Simulation summary

At the PBE level, Ta3BAs2 (P63/mmc, #194) shows a net magnetization of 0.00 μ_B/atom.
At the r²SCAN level, CaMgC (P4/nmm) shows a net magnetization of 0.00 μ_B/atom.
According to PBE, CuP2O6 (I4122) has a net magnetization of 0.11 μ_B/atom.
At the r²SCAN level, VFe3Si2 (P-3m1, #164) shows a net magnetization of 0.00 μ_B/atom.